r2SCAN+rVV10 predicts that AgSc2O2(PO4) [P-1] has a density of 4.59 g/cm³, an E_hull (compound itself excluded from the hull) of 79 meV/atom and a cohesive energy (E_coh) of 6.09 eV atom⁻¹.